Calculated properties

TaNbBi<sub>2</sub>O<sub>10</sub> (space group Amm2) by r²SCAN -> electron effective mass 0.94 electron masses
Au<sub>2</sub>RuBr<sub>6</sub> (space group R-3) by rVV10 (remark: doubtful) -> formation energy -0.38 eV per atom
Pt<sub>4</sub>Pd<sub>6</sub>LiAu (space group I4/mmm) by vdW-DF (remark: doubtful: it includes the strain energy of another functional's geometry) -> formation energy -0.06 eV per atom
Ba<sub>2</sub>ScO<sub>4</sub> (space group I4/mmm) by SevenNet-0 (machine-learned potential) -> elastic constant C44 25.32 GPa, Poisson's ratio (Hill average) 0.312, longitudinal speed of sound in a polycrystal 5.035 km/s, transverse speed of sound in a polycrystal 2.632 km/s, elastic Debye temperature 340.5 K
PbMg<sub>5</sub>Se<sub>6</sub> (space group C2/m) by r²SCAN -> volume 22.1 Å³ per atom
YScAs (space group P4/nmm) by GGA-PBEsol -> density of states within about 0.2 eV of the Fermi level 0.768 states/eV per atom, shear modulus (Hill average) 59.15 GPa, Young's modulus (Hill average) 144.4 GPa, elastic constant C11 148.4 GPa, elastic constant C12 61.93 GPa, elastic constant C13 42.78 GPa
AuHf4N2S (space group P-6m2) by PET-OMat-S (machine-learned potential) (remark: without LO-TO splitting) -> highest zone-center phonon 517 cm⁻¹
Mg4IrRhGe2 (space group P-6m2) by MACE-MPA-0 (machine-learned potential) (remark: without LO-TO splitting) -> highest zone-center phonon 308 cm⁻¹
RbNaMg2As2 (space group P4mm) by r²SCAN (remark: doubtful) -> hole mass (harmonic mean over directions) 0.653 m_e
Zr<sub>8</sub>Pt<sub>2</sub>CuNi (space group I4/mmm) by GGA-PBEsol -> longitudinal speed of sound in a polycrystal 4.697 km/s, transverse speed of sound in a polycrystal 2.304 km/s, elastic Debye temperature 288.9 K
NaIn3P2Te2 (space group P-4m2), -3% biaxial strain in the (001) plane by HSE06 (remark: without LO-TO splitting) -> highest zone-center phonon 332 cm⁻¹
Rb<sub>2</sub>TiBr<sub>4</sub>I<sub>2</sub> (space group C2/m) by AM05 (remark: doubtful) -> electron effective mass 2.09 electron masses
SrAlGaB<sub>2</sub>O<sub>7</sub> (space group R3), +1.5% biaxial strain in the (0001) plane by HSE06 -> volume 14.6 Å³ per atom
B<sub>6</sub>AsP<sub>3</sub>Sb<sub>2</sub> (space group P1) by r²SCAN -> lowest optical phonon at the zone centre (negative if imaginary) 133.6 cm⁻¹
Zn<sub>5</sub>Cu<sub>4</sub> (space group I4/mmm), at 16 GPa by GGA-PBEsol -> density of states within about 0.2 eV of the Fermi level 0.209 states/eV per atom
Cs<sub>3</sub>Au<sub>2</sub>I (space group Immm), -3% uniaxial strain along [001], other dimensions held by r²SCAN (remark: without LO-TO splitting) -> highest zone-center phonon 83 cm⁻¹
tungsten(V) fluoride (space group C2/c), +2.4% biaxial strain in the (001) plane, other dimensions held by r2SCAN+rVV10 -> lowest optical phonon at the zone centre (negative if imaginary) 64.23 cm⁻¹
Ag<sub>3</sub>Cu (space group I4/mmm) by HSE06 (remark: without LO-TO splitting) -> highest zone-center phonon 170 cm⁻¹
TaTi<sub>2</sub>SiC<sub>4</sub> (space group P3m1), at 4.5 GPa by HSE06 -> volume 12.2 Å³ per atom
Ca<sub>3</sub>LaFe<sub>4</sub>C<sub>4</sub> (space group I4mm) by HSE06 -> volume 16.4 Å³ per atom
LaBiO2Se (space group P21/m), -3% uniaxial strain along [001] by r²SCAN -> lowest optical phonon at the zone centre (negative if imaginary) 59.88 cm⁻¹, mean electronic relative permittivity 6.497, long-wavelength refractive index (mean over directions) 2.549
Li<sub>5</sub>InF<sub>8</sub> (space group I-4m2) by HISS -> electron effective mass 0.79 electron masses
IrCo<sub>2</sub>Al<sub>3</sub> (space group Cmmm) by r²SCAN -> density of states within about 0.2 eV of the Fermi level 0.377 states/eV per atom, Drude plasma energy (mean over directions) 3.803 eV, resistivity times mean free path, ρλ (mean over directions) 20.30 10⁻¹⁶ Ω m²
Be<sub>2</sub>CdHgTe<sub>4</sub> (space group I-4) by HSE06 -> theoretical band gap 2.01 eV
Hg<sub>4</sub>LaCd (space group P4/mmm) by HSE06 -> theoretical band gap 0.00 eV
Mn<sub>2</sub>SiMoC<sub>4</sub> (space group P3m1) by r²SCAN -> theoretical band gap 0.00 eV
Cs<sub>2</sub>AlH<sub>5</sub> (space group P4/mmm) by r²SCAN -> static dielectric constant 19.4
TaTiRu<sub>3</sub>Co<sub>3</sub> (space group P4mm) by r²SCAN -> volume 12.9 Å³ per atom
Sr<sub>2</sub>TiPbO<sub>6</sub> (space group C2/m) by HISS -> volume 12.9 Å³ per atom
In<sub>2</sub>Ga<sub>2</sub>S<sub>3</sub>Se (space group P3m1) by rVV10 -> formation energy -0.61 eV per atom
cobalt metaborate (space group C2/c) by SCAN (remark: not the ground state) -> largest spin moment on one atom 2.705 μB
In<sub>2</sub>Ga<sub>3</sub>P<sub>3</sub>Se<sub>3</sub> (space group Pmm2) by GGA-PBEsol -> transverse speed of sound in a polycrystal 2.368 km/s, elastic Debye temperature 272.5 K